Computed values

Formula & Symmetry & Case & Theory & Remark & Substitution energy [eV] \\
\hline
Ba2ScBiO6 & R-3, No. 148 & Cl at the O position (Cl_O), sublattice concentration 1/18 & DFT-r2SCAN & - & 1.93 \\
SnSi10C & Pm, No. 6 & P at the Si position (P_Si) (site 10 of 10), sublattice concentration 1/40 & AM05 & doubtful: it includes the strain energy of another functional's geometry & -0.23 \\
In2Ga2P3Sb & P3m1, No. 156 & Ge at the P position (Ge_P) (site 1 of 3), sublattice concentration 1/12 & MS-B86bl & doubtful: the cell isn't fully relaxed & 1.03 \\
Ba2IrCuO6 & Fm-3m, No. 225 & Ag at the Cu position (Ag_Cu), sublattice concentration 1/4 & vdW-DF2 & doubtful: it includes the strain energy of another functional's geometry & 0.78 \\